Calculated properties

* zinc-blende Si0.5Ge0.5, Si-site Rh (Rh_Si), ordered alloy, total magnetic moment 1 μB for q = 0 and 0 μB for q = -1: DFT (r2SCAN) (remark: the same atoms are lower as another defect; this method missed its lab check) transition level ε(0/−) measured from the VBM 0.66 eV, transition level ε(0/−) measured down from the CBM 0.11 eV